[DFT-PBEsol] CsBiSeTe in R3m: mean atomic volume = 36.3 Å³ per atom
[TASK] InSbS3 in Cmc21, on the lattice of InAsS3: calculated bandgap = 1.16 eV